Calculated properties

| formula | system | functional | remark | result |
|---|---|---|---|---|
| c-boron phosphide | La replacing B (La_B), dopant-favourable growth limit, (Δμ_La, Δμ_B) = (-3.45, -0.79) eV with respect to the elements | r2SCAN with HSE06 band edges | not converged with the cell's size; not checked against measurements | defect formation energy at the valence band maximum (q = +1) 8.87 eV; defect formation energy at the valence band maximum (q = 0) 9.52 eV; formation energy (E_F = E_g/2) 9.52 eV |
| theta-tantalum nitride | Ta monovacancy (V_Ta) | RPBE | not checked against measurements | minimum principal component of the elastic dipole tensor (positive = expansive) -20.3 eV; intermediate eigenvalue of the elastic dipole tensor (positive for lattice expansion) -1.7 eV; largest eigenvalue of the defect force-dipole tensor (positive when the defect expands the lattice) -1.7 eV |
| gaseous c-C4F6 | name: hexafluorocyclobutene | ωB97M-V//ωB97X-D3(BJ) | - | proportion of C 2p character in the extra electron's orbital in the optimised anion structure 64 %; proportion of F 2p character in the extra electron's orbital in the optimised anion structure 14 %; proportion of C 2s character in the extra electron's orbital in the optimised anion structure 13 %; proportion of the added electron's orbital lying outside the occupied shells of the free atoms at the optimized anion geometry 9 %; root-mean-square (RMS) radius of the orbital occupied by the extra electron in the geometry-optimized anion 1.8 Å |
| a free-standing (-101) film of 8 cation layers cut from monoclinic (P21/c) Hf0.5Zr0.5O2 | Hf and Zr in alternate planes, with 4 H2O taken up on each face per 35 Å² cell | PBEsol on r2SCAN+rVV10 geometries | not checked against measurements | total energy referenced to the bulk monoclinic (P21/c) crystal and isolated H₂O molecules at T = 0 K -193.8 meV per cation |